Calculated properties

Compound & System & Functional & Core-level Ir 4f7/2 binding energy (from the Fermi level, calibrated to one measured line) [eV] & Core-level Ir 4f7/2 binding-energy shift (relative to the substrate's own line) [eV] & Initial-state part of the Ir 4f7/2 shift (relative to the substrate's own line) [eV] & Final-state (screening) part of the Ir 4f7/2 shift (relative to the substrate's own line) [eV] \\
\hline
Ir(111) with one fcc-bound O atom per four top-layer Ir atoms (2×2 periodicity) & surface Ir atom (bonded to 9 Ir, and to N of the adsorbate; 1.2 Å below the adsorbate-free surface's top heavy atom) beside intact adsorbed NH2, areal coverage of 0.98 per square nanometer & r2SCAN ΔSCF on r2SCAN+rVV10 geometries & 60.54 & -0.27 & -0.36 & 0.09 \\